When the manganese silicide Mn8Si (Fmm2) is calculated with r²SCAN, the D_calc is 6.39 g/cm3, the signed distance to the hull of all other phases (positive above) is 52 meV/atom, the cohesive energy (E_coh) is 3.46 eV/atom and the N(EF) is 0.65 per eV per atom.
We ran optB86b-vdW on Cu2GeS6Sb2 (P-42c) and found that its D_calc is 4.04 g/cm3 and its signed distance to the hull of all other phases (positive above) is 52 meV/atom.
When Ba3Zn3Bi4 intermetallic (P63/mmc) (spin polarisation off) is calculated with r²SCAN, the D_calc is 6.33 g/cm3 and the cohesive energy (E_coh) is 2.58 eV/atom.
When V2PdAu2 intermetallic (Immm) is calculated with r²SCAN, the D_calc is 12.70 g/cm3, the signed distance to the hull of all other phases (positive above) is 44 meV/atom, the cohesive energy (E_coh) is 4.23 eV/atom and the N(EF) is 0.42 per eV per atom.
We ran r²SCAN on the actinium thorium iron germanide AcThFe4Ge4 (C2/m) and found that its D_calc is 8.64 g/cm3, its signed distance to the hull of all other phases (positive above) is 32 meV/atom, its cohesive energy (E_coh) is 4.77 eV/atom and its N(EF) is 0.37 per eV per atom.
When SbSiTe4 (P-1) is calculated with r²SCAN+rVV10, the D_calc is 5.58 g/cm3, the signed distance to the hull of all other phases (positive above) is 24 meV/atom, the cohesive energy (E_coh) is 3.03 eV/atom and the N(EF) is 0.10 per eV per atom.
We ran r²SCAN+U on the aluminum molybdenum oxide Al2Mo4O9 (P-3c1) and found that its D_calc is 5.99 g/cm3 and its signed distance to the hull of all other phases (positive above) is 29 meV/atom.
When the manganese ruthenium oxide MnRuO4 (I41md) is calculated with r²SCAN+U, the D_calc is 6.11 g/cm3.
When ZnNiTiO(PO4)2 (Pnma) is calculated with r²SCAN+U, the D_calc is 3.84 g/cm3 and the signed distance to the hull of all other phases (positive above) is 44 meV/atom.
We ran r²SCAN on the yttrium tin telluride Y2Sn2Te (Amm2) and found that its D_calc is 6.41 g/cm3, its cohesive energy (E_coh) is 4.43 eV/atom and its N(EF) is 0.434 per eV per atom.
When Ga2O5Se (Immm) is calculated with r²SCAN+rVV10, the D_calc is 5.52 g/cm3, the signed distance to the hull of all other phases (positive above) is 288 meV/atom, the cohesive energy (E_coh) is 4.22 eV/atom and the N(EF) is 0.13 per eV per atom.
When the manganese gold silicide MnAuSi2 (Pmmn) is calculated with r²SCAN, the D_calc is 9.68 g/cm3, the signed distance to the hull of all other phases (positive above) is 68 meV/atom, the cohesive energy (E_coh) is 4.13 eV/atom and the N(EF) is 0.22 per eV per atom.
We ran r²SCAN on VWCr2 intermetallic (Cmmm) and found that its D_calc is 10.33 g/cm3, its signed distance to the hull of all other phases (positive above) is 157 meV/atom, its cohesive energy (E_coh) is 4.79 eV/atom and its N(EF) is 0.67 per eV per atom.
When PbSnS3 (Pnma) is measured, the density is 5.96 g/cm³ (orthorhombic). We ran r²SCAN+rVV10 on PbSnS3 (Pnma) and found that its D_calc is 5.96 g/cm3, its signed distance to the hull of all other phases (positive above) is -17 meV/atom and its cohesive energy (E_coh) is 3.76 eV/atom.
We ran r²SCAN on the europium nickel nitride EuNi3N3 (R-3) and found that its D_calc is 6.73 g/cm3, its signed distance to the hull of all other phases (positive above) is 42 meV/atom, its cohesive energy (E_coh) is 4.67 eV/atom and its N(EF) is 0.44 per eV per atom.
When the chromium hafnium titanium oxide CrHfTiO7 (P-1) is calculated with r²SCAN+rVV10, the D_calc is 5.26 g/cm3, the signed distance to the hull of all other phases (positive above) is 79 meV/atom and the cohesive energy (E_coh) is 6.30 eV/atom.